First-principles data

An O atom (bonded to 1 In, 2 Ga and 1 Zn; to 1 In, 1 Ga and 1 Zn without the defect; 3.55 Å from the defect) at an O vacancy (charge 0; the missing O was bonded to 1 In, 1 Ga and 2 Zn; nearest metals Zn at 1.4 Å, Zn at 1.7 Å, In at 2.3 Å, Ga at 2.7 Å and Ga at 3.1 Å) in amorphous InGaZnO$_4$ quenched at 3 K/ps was studied in r2SCAN (remark: such values missed their lab check; a learned potential made the glass; includes a lasting rearrangement of the glass), where its quadrupole coupling C_Q of ¹⁷O equals -2.48 MHz and its field-gradient asymmetry η equals 0.37.